Simulation summary

We ran PET-OMAD-S (machine-learned potential) on trigonal Li2CuClBr2 (No. 156) and found that its atomic volume is 18 Å3/atom.